IrSi in Pnma, Cr atom occupying an Ir lattice site | r²SCAN (remark: not checked against measurements) | heat of solution of chromium (references: bulk Cr and bulk Ir) 0.97 eV
IrAl in Pm3̄m, Si atom occupying an Ir lattice site | r²SCAN (remark: not checked against measurements; the ideal crystal is unstable in this method) | heat of solution of silicon (references: bulk Si and bulk Ir) 3.52 eV